{"compound": "a Si dangling bond (backed by two O and one Si) near the interface of SiO2 on Si(001) (model 2)", "system": "0.9 Å into the amorphous SiO2 from interface 1, total charge -1, reaction: Si-H + H in a bond of the channel → bare Si + H2", "method": "HISS", "remark": "one path at one site in one model; the bonds that change differ from those named; an end point may not be fully relaxed; more than one step, with one saddle converged; the same calculation in HSE06 missed its lab check", "activation energy of the forward reaction [eV]": 1.40}
{"compound": "undercoordinated C atom with three Si neighbours near the interface of 4H-SiC/SiO2 on the polar faces of the 4H-SiC", "system": "0.8 Å into the 4H-SiC from interface 2, the C face, (000-1), of 4H-SiC against SiO2, total charge 0, reaction: C• + NH3 → C-NH2 + H", "method": "HISS", "remark": "one path at one site in one model; not checked against measurements", "activation energy of the forward reaction [eV]": 3.69, "Ea,rev [eV]": 1.28, "ΔE_rxn [eV]": 2.41}